First-principles data

## KSnF₃ (potassium trifluorostannate(II)) (R-3, rhombohedral)
HSE06 hybrid DFT results
calculated band gap: 4.94 eV

## ZnCd₂Mg₂S₅ (Cm, monoclinic)
HSE06 hybrid DFT results
calculated band gap: 3.06 eV

## Cu₆Ni (C2/m, monoclinic), (0 0 1) surface plane, 7.5-Å-thick slab
DFT (PBEsol) results
calculated band gap: 0.00 eV

## Al₆Cu₃Mn (P3m1, trigonal)
HSE12s results
calculated band gap: 0.00 eV

## TiReMoS3Se3 (Cm)
DFT-LDA results
calculated band gap: 0.00 eV

## Fe₂Ti₃Zr₆Hf₃Se₄ (P31m, trigonal)
r2SCAN meta-GGA results
calculated band gap: 0.00 eV

## ordered ZnAs₁.₇₅P₀.₂₅ (P1, triclinic)
B1WC results
calculated band gap: 1.85 eV

## Y₂Ge₃ (Immm, orthorhombic), (0 0 1) surface plane, 8.3-Å-thick slab
HSE06 hybrid DFT results
calculated band gap: 0.00 eV

## AlW, (001) thin film, t_film ≈ 12 Å, surface ∥ parent {100}_cubic
optB88-vdW results
calculated band gap: 0.00 eV

## Al₄Ni₃Ti (I4/mmm, tetragonal)
HSEsol results
calculated band gap: 0.00 eV

## In₂ZnMgSi₂N₆ (P1, triclinic)
DD-r2SCANH results
calculated band gap: 3.55 eV

## ZrHfCS (R3m, rhombohedral), (11-20) surface plane, 5.0-Å-thick slab
r2SCAN meta-GGA results
calculated band gap: 0.00 eV

## LaOs2Ga2C (P4/mmm)
DFT (PBEsol) results
calculated band gap: 0.00 eV

## InBaAs (Pnma, orthorhombic), (0 0 1) surface plane, 9.5-Å-thick slab
DFT (PBEsol) results
calculated band gap: 0.00 eV

## CoPd2 (C2/m), (100) surface, 19.4 Å film
r2SCAN meta-GGA results
calculated band gap: 0.00 eV

## BaRh2Zn2 (I4/mmm)
HISS results
calculated band gap: 0.00 eV

## ordered AgCl₀.₅Br₀.₅ (Fmm2, orthorhombic)
HSE06 hybrid DFT results
calculated band gap: 2.71 eV

## tetragonal PbTiO3 (P4mm)
RS-DDH results
calculated band gap: 3.20 eV

## GaTi₃N (P4/mbm, tetragonal), (1 0 0) surface plane, 8.5-Å-thick slab
DFT (PBEsol) results
calculated band gap: 0.00 eV

## Al₅NiRu₄ (P4/mmm, tetragonal)
HSE06 hybrid DFT results
calculated band gap: 0.00 eV

## Nd₂CN₂O₂ (P-3m1, trigonal)
HSE06 hybrid DFT results
calculated band gap: 4.56 eV

## AgPt₂Mo (P4/mmm, tetragonal), (1 1 0) surface plane, 7.9-Å-thick slab
r2SCAN meta-GGA results
calculated band gap: 0.00 eV

## NbTi₂C (C2/m, monoclinic), (1 1 0) surface plane, 10.3-Å-thick slab
HISS results
calculated band gap: 0.00 eV

## In₃AlAg₄Se₈ (C2, monoclinic)
HSE06 hybrid DFT results
calculated band gap: 1.26 eV

## CoMnVSi (F-43m, cubic), (1 1 0) surface plane, 7.9-Å-thick slab
PBEsol+DMFT results
calculated band gap: 0.00 eV

## B₅P₂AsSb₂ (C2, monoclinic), (1 0 0) surface plane, 11.5-Å-thick slab
SG4 results
calculated band gap: 0.27 eV

## SnAgSb (F-43m, cubic), (1 1 0) surface plane, 4.8-Å-thick slab
HSE06 hybrid DFT results
calculated band gap: 0.00 eV

## Zn₂CuP₂O₈ (P-1, triclinic), (0 0 1) surface plane, 18.4-Å-thick slab
HSE06 hybrid DFT results
calculated band gap: 3.81 eV

## NbRh, (001) film, about 11 Å thick, with Zr for the outermost Nb
HISS results
calculated band gap: 0.00 eV

## Ti₂Te₃ (C2/m, monoclinic), (1 0 0) surface plane, 12.0-Å-thick slab
HISS results
remark: doubtful
calculated band gap: 0.56 eV

## Al₇Co₂Fe₂ (C2/m, monoclinic)
r2SCAN meta-GGA results
calculated band gap: 0.00 eV

## CuPdHf, (110) thin film, about 7 Å thick, with zinc in place of the outermost copper
r2SCAN meta-GGA results
calculated band gap: 0.00 eV